{"formula": "In-Ga-O in the amorphous phase (In:Ga at. ratio 1:5)", "case": "Ga atom (neighbours O at 1.86, 1.91, 1.93 and 1.98 Å; H at 1.80 Å; nearest metal Ga at 2.74 Å; 1.8 Å from the defect) at an O vacancy holding two H (charge +2; as one H on metal and a hydroxyl; the missing O was bonded to 1 In and 2 Ga; nearest metals Ga at 1.8 Å, Ga at 1.9 Å, In at 2.3 Å, Ga at 3.1 Å and Ga at 3.3 Å)", "xc": "HSE06 ΔSCF on r²SCAN geometries", "remark": "not checked against measurements; a learned potential made the glass; without the cell's charged background, about 0.2 eV higher per unit of positive charge", "ΔBE(Ga 2p) relative to the Ga mean in the defect-free film [eV]": 0.37}
{"formula": "Ga-Zn-O in the amorphous phase (Ga:Zn at. ratio 5:1)", "case": "Ga atom (with a share of the trapped electrons; neighbours O at 1.84, 1.92 and 1.95 Å; nearest metal Ga at 2.47 Å; 1.65 Å from the defect) at an O vacancy with one H 2.8 Å away (charge -1; as H on metal; the missing O was bonded to 3 Ga; the metals nearest to the vacant site are Ga at 1.5 Å, Ga at 1.6 Å, Ga at 2.3 Å, Ga at 2.9 Å and Ga at 3.1 Å)", "xc": "r²SCAN ΔSCF", "remark": "not checked against measurements; a learned potential made the glass; metals trap two of the electrons; without the cell's charged background, about 0.2 eV higher per unit of positive charge", "ΔBE(Ga 2p) relative to the Ga mean in the defect-free film [eV]": -0.83}